Within r²SCAN, IrSiSe (P21/c) (remark: without LO-TO splitting) is found to have a highest zone-center phonon frequency of 510 cm-1.
Co4Ca2B4ON (Cmmm) (+2.4% [100] uniaxial strain) was studied in CHGNet 0.3.0 (machine-learned potential) (remark: without LO-TO splitting), where its highest zone-center phonon frequency equals 1120 cm-1.